DFT results

Calculations on SnTi6N3 (space group Cmcm) with r2SCAN yield a net magnetic moment μ of 0.0 μB/atom.
With r2SCAN+rVV10, we obtain for Fm-3m MgO(100) on R-3m KTbS2(10-14) a work of separation (WoS) of 0.358 J/m², a shortest nearest-neighbor distance across the interface of 2.84 Å and an interfacial dipole shift of 0.298 eV.